DFT results

r2SCAN meta-GGA run on SiO2 (space group P3121), α-quartz structure, in tension along [10-1-1], other stresses relaxed (remark: the indices depend on the axes' setting, which may be turned 180° about c from the usual one) finished: smallest silicon–oxygen separation at maximum stress between atoms that were neighbours at zero strain = 1.61 angstrom, length of the longest original Si–O bond at the stress maximum = 1.62 angstrom